r2SCAN meta-GGA gives cubic GaZnTa$_4$C (space group No. 216) a crystallographic density D$_x$ of 13.95 g/cm^3, a signed distance to the hull of all other phases (positive above) of 84 meV per atom, a cohesive energy E$_c$ of 6.63 eV atom⁻¹ and a DOS at the Fermi level of 0.20 per eV per atom.